First-principles data

* Gd2S3-type scandium oxide, holes: HSE06 + spin-orbit coupling S (300 K, doping 1e+18 cm⁻³) 664 μV/K, S (300 K, doping 1e+19 cm⁻³) 468 μV/K, S (300 K, doping 1e+20 cm⁻³) 281 μV/K, S (300 K, doping 1e+21 cm⁻³) 106 μV/K
* tetragonal ordered Hg0.5Zn0.5Te (I-42d, No. 122): r2SCAN + spin-orbit coupling (remark: The undoped crystal's own electrons and holes change the coefficient by 10 μV/K or more up to 10¹⁸ per cm³ at 600 K and up to 10¹⁹ at 900 K, and the second set's often at heavier doping and lower temperature too. Those values, of which some even have their sign reversed, hang on the gap, and on giving electrons and holes the same relaxation time. r2SCAN usually makes a gap too narrow. HSE06 gives these bands a gap of 0.79 eV) intrinsic carrier concentration at room temperature 1.3e+15 cm⁻³, intrinsic carrier concentration at 600 K 1.5e+17 cm⁻³, intrinsic carrier concentration at 900 K 1e+18 cm⁻³